optB86b-vdW gives TaIrPtNi [I4̄m2, #119] a near-Fermi-level density of states (DOS, window half-width ≈ 0.2 eV) of 0.735 states/eV per atom and an average Fermi velocity of 3.354 10⁵ m/s.
PBEsol+U predicts that CeTaSbO [P4/nmm] has a net magnetization of 0.17 μ_B/atom.
DFT-HSE06 predicts that wurtzite SiGe has a calculated VBM–CBM gap of 0.97 eV. Experiment gives Si0.5Ge0.5 (alloy, amorphous) an optical gap of 1.43 eV (film, hydrogenated a-Si,Ge:H, about 50 at.% Ge, magnetron sputtered, Tauc plot).
DFT-HSE06 gives Ca₂MgAsSb [Cmc2₁, #36] (at 6 GPa) a calculated Eg^dir of 1.512 eV.
DFT-r2SCAN predicts that InGa₂Al₃P₆ [P4̄m2, #115] (at 1.5 GPa) (remark: doubtful: differences from other cells or methods may come from unequal k-meshes, smearings or other settings) has a wavenumber of the lowest-lying optical phonon at the Brillouin zone centre (negative if imaginary) of 66.15 1/cm.
DFT-HSE06 predicts that Zr₂Zn₃Ga [Pmm2, #25] has a cell volume per atom of 17.3 Å³ per atom.
mBEEF predicts that W₂InSi₃ [P4mm, #99] has a near-Fermi-level density of states (DOS, window half-width ≈ 0.2 eV) of 0.373 states/eV per atom.
mBEEF gives Nb4V2CN5 [P3m1] (remark: doubtful: it includes the strain energy of another functional's geometry) a formation energy of -1.00 eV per atom.
DFT-PBEsol gives K2Be2PAs [P-6m2] (remark: doubtful) a static dielectric constant of 9.8.
DFT-HSE06 predicts that Sn5Ge2Pb3 [Imm2] has a calculated VBM–CBM gap of 0.00 eV.
MACE-MPA-0 (machine-learned potential) predicts that ZrWVN₂ [Cc, #9] has a cell volume per atom of 11.9 Å³ per atom.
DFT-HSE06 gives Cu5AuIn2 [I4/mmm] a calculated VBM–CBM gap of 0.00 eV.